Simulation summary

Task: estimate the PET-OMat-S (machine-learned potential) result for h-BN-type magnesium oxide (under biaxial strain of -1.6% in the (11-20) plane).
Answer: lowest optical phonon at the zone centre (negative if imaginary) 284.4 cm⁻¹

Task: estimate the GGA-PBE result for GaSb2P3 (space group I-4m2) (lattice parameters set to GaAl2P3 values).
Answer: mean distance to the nearest neighbour 2.342 Å and mean distance from the Sb site to its 4 nearest neighbours 2.486 Å